Within RPA@r²SCAN, lithium persulfide [F-43m, #216] is found to have an energy difference ΔE with respect to the P63/mmc phase of 712.6 meV/atom.

IrSn [Pm-3m, #221] was studied in MACE-MPA-0 (machine-learned potential), where its energy difference ΔE with respect to the P63/mmc phase equals 341.6 meV/atom.

Within HSE06+D3(BJ), epsilon-indium(II) selenide (remark: doubtful: it includes the strain energy of another functional's geometry) is found to have an energy difference ΔE with respect to the P63/mmc phase of -1.59 meV/atom.

strontium dichloride [P-3m1, #164] was studied in r²SCAN+D3(BJ), where its energy difference ΔE with respect to the P63/mmc phase equals -51.34 meV/atom.

Within vdW-DF-cx, hafnium mononitride [P63/mmc, #194] (relaxed from the NiAs structure type) (remark: doubtful: it includes the strain energy of another functional's geometry) is found to have an energy difference ΔE with respect to the P63/mmc phase of 345.6 meV/atom.

BiCaCu [F-43m, #216] was studied in BLYP (remark: doubtful: it includes the strain energy of another functional's geometry), where its energy difference ΔE with respect to the P63/mmc phase equals -20.26 meV/atom.